Q: What does r2SCAN give for orthorhombic USc2C3 (#71)?
A: The cell volume per atom is 14 Å³ per atom.

Task: estimate the r2SCAN result for CrNi6Ag (P4/mmm).
Answer: ⟨V_Bader⟩(Cr) 9.7 Å³, ⟨V_Bader⟩(Ni) 11.4 Å³ and ⟨V_Bader⟩(Ag) 14.4 Å³